Simulation summary

formula	space group	method	volume [A^3/atom]
MgBeAl2Si2N6	P21	r²SCAN	10
magnesium indium telluride Mg2In3Te4	P-3m1	r²SCAN+rVV10	30
Ca16La7BeSb8O48	P1	r²SCANh	14
scandium titanium nitride ScTi5N3	C2/m	r²SCAN	13
BaLuHO2	P31	HSEsol	15
gallium tin iridium oxide Ga19Sn5IrO40	Cm	r²SCANh	12
HgF2·H2O	P21	r²SCAN+rVV10	10
cerium iron germanide CeFeGe2	P21/m	r²SCAN	20
Ni3Ga2Al2	I4/mmm	r²SCAN	12
sodium magnesium gallium telluride NaMg2GaTe4	I-4	r²SCAN+rVV10	34
Li24Hf12AsN23	R3	r²SCAN	10
Zn5Sb2Te4	P42/mnm	r²SCAN+rVV10	30